Computed values

Crystal, Space group, System, Method, Remark, Result
Ru, "P6₃/mmc, #194", "ordered alloy with Re on 1 of 16 Ru sites, neutral Ru₁₅Re supercell, space group P6̄m2, uniaxial tension along [0001], all other stress components relaxed", r²SCAN, -, "transverse strain (along [2-1-10], at 10.5% tensile strain) -1.8 %; transverse strain (along [2-1-10], at 11.1% tensile strain) -1.8 %; transverse strain (along [2-1-10], at 11.4% tensile strain) -1.9 %; transverse strain (along [2-1-10], at 11.8% tensile strain) -2.0 %; transverse strain (along [2-1-10], at 12.5% tensile strain) -2.1 %; transverse strain (along [2-1-10], at 15% tensile strain) -2.6 %"
hexagonal WC, "P6̄m2, #187", "WC prototype, tensile loading in the [0001] direction at fixed hydrostatic pressure P = 8 GPa, other stresses relaxed, stress and strain referenced to equilibrium at P", r²SCAN, past the first instability in r2SCAN, "transverse strain (perpendicular to the load and to [2-1-10], at 15% tensile strain) -2.3 %; transverse strain (perpendicular to the load and to [2-1-10], at 17.5% tensile strain) -2.6 %; transverse strain (perpendicular to the load and to [2-1-10], at 20% tensile strain) -2.9 %; transverse strain (perpendicular to the load and to [2-1-10], at 22.5% tensile strain) -3.4 %; transverse strain (perpendicular to the load and to [2-1-10], at 25% tensile strain) -3.8 %; transverse strain (perpendicular to the load and to [2-1-10], at 27.5% tensile strain) -4.2 %"
W, "Im3̄m, #229", "ordered alloy with Mo on 1 of 16 W sites, charge-neutral W₁₅Mo cell with Pm-3m symmetry, uniaxial tensile loading along [100], all other stress components relaxed to zero", r²SCAN, -, "transverse strain (along [010], at 1% tensile strain) -0.3 %; transverse strain (along [010], at 2.5% tensile strain) -0.7 %; transverse strain (along [010], at 5% tensile strain) -1.3 %; transverse strain (along [010], at 7.5% tensile strain) -2.0 %; transverse strain (along [010], at 10% tensile strain) -2.7 %; transverse strain (along [010], at 12.5% tensile strain) -3.5 %"